At the rev-vdW-DF2 level, N atom adsorbed on the clean Au(111) surface (0.86 adsorbates per nm²) (remark: the real surface's reconstruction is left out) shows a d$_{min}$(N_ads-Au_surf) of 2.05 Å.